Simulation summary

transition-state theory on optB88-vdW//r2SCAN+rVV10 (no better than guessing on published processes) gives the initial uptake of MoCl5 after the inhibitor benzenethiol (100 Pa; a layer with a one-molecule gap in each cell wherever it stays) on bare Mo(110) versus amorphous Si3N4 with 4.3 NH2 and 4.3 NH per nm² (precursor at 10 Pa) (remark: r2SCAN+rVV10 missed its lab check on sticking probabilities; first steps on ideal surfaces, not a film's selectivity; one patch of a glass that a learned potential made; the slab has a lower form; this approach missed its lab check on selectivity; uptake on Mo(110) may be too high; uptake on Si3N4 may be too high) a log10 of the uptake selectivity for Mo(110) over Si3N4 (ratio of rates) at 250 °C of 0.0, a log10 of the uptake selectivity for Mo(110) over Si3N4 (ratio of rates) at 400 °C of 0.2 and a log10 of the uptake selectivity for Mo(110) over Si3N4 (ratio of rates) at 550 °C of 0.9.